With HSE06@PBE, we obtain for orthorhombic Ga2AlB2N5 (No. 44) ((001) plane strained biaxially by -3.6%, remaining dimensions unchanged) a calculated direct gap Eg,dir of 4.386 eV.
Calculations on cubic YScO3 (No. 221) with DFT (PBE) yield a V/N of 13 Å^3/atom.
With GW (G0W0@LDA), we obtain for orthorhombic GeSiO4 (No. 65) a calculated bandgap of 5.5 eV.
Calculations on paraelectric LiNbO3 (R-3c) with HSE06@PBE yield a calculated bandgap of 4.4 eV. In experiments on LiNbO3 (R3c), the optical gap is 3.8 eV (optical absorption).
With DFT-LDA, we obtain for CsCl-type MnHg (No. 221) (biaxially strained by +1.5% in the (111) plane) a N(E) within ~0.4 eV of EF of 0.698 states/eV per atom and a maximum spin magnetic moment on a single atom of 3.757 Bohr magnetons. In the lab, unstrained MnHg (Pm-3m) shows an ordered moment of 3.7 μB (powder, for Mn, neutron diffraction).
Calculations on In3PAsSb (P3m1) with DFT (PBEsol) yield a V/N of 29 Å^3/atom.
With HSE06 hybrid DFT, we obtain for tetragonal Na2NiCl4 (No. 141) (alternating spin-up and spin-down (001) planes) a calculated bandgap of 0.0 eV.
Calculations on orthorhombic Cd4SeTe3 (No. 25) ((100) plane strained biaxially by -4.5%, remaining dimensions unchanged) with r2SCAN meta-GGA yield a mh* (harmonic average over directions) of 0.234 m₀ and a mean in-plane stress σ∥ (positive = tensile) of -5.261 GPa.